First-principles data

crystal	symmetry	case	method	remark	formation energy [eV/atom]
aluminum monosulfide (AlS)	I4/mmm	-	PET-OMAD-S (machine-learned potential)	-	-0.79
Ba2SbSnP	P21/m	-	r2SCAN	-	-0.98
Zr$_2$SrBaAs$_4$	P$\bar{6}$m2	1:1 superlattice	TM	-	-1.18
AuZnNi$_8$Sc$_2$	P$\bar{4}$m2	1:1 superlattice	PBEsol	-	-0.43
ZrTaV4	F-43m	1 + 1 superlattice	r2SCAN	-	0.01
MgBaO$_4$	C2	-	WC	doubtful: it includes the strain energy of another functional's geometry	-1.64
MgCdAt4	P2221	2 + 2 superlattice	HSE06	-	-1.12
CoTiB$_3$	Cmcm	-	r2SCAN	-	-0.76
Hf4In	Immm	-	PET-OMat-S (machine-learned potential)	-	-0.08
NiCo$_3$	C2/m	-	PBEsol	-	0.01
MoWIrPt5	Amm2	superlattice, 1/1 stacking	PBEsol	-	-0.24
BiRu$_2$Sb	Pmc2$_1$	1:1 superlattice	PBEsol	-	0.14